DFT results

## wurtzite MgTe, magnesium-site gallium (Ga(Mg)), 1 out of 18
MACE-MPA-0 (machine-learned potential) results
substitutional energy: 1.70 eV

## LaPd2Ge2 [I4/mmm, no. 139]
PBEsol results
formation energy per atom: -0.89 eV per atom

## (11-20)-oriented LuF3 surface [P-3m1, no. 164], slab thickness = 7.7 Å
PBE results
average nearest-neighbor distance: 2.160 Å
slab thickness between the outermost nuclei: 6.152 Å
minimum distance between any two atoms: 2.128 Å

## cubic ZrOS
HSE06@PBE results
calculated smallest direct gap: 4.497 eV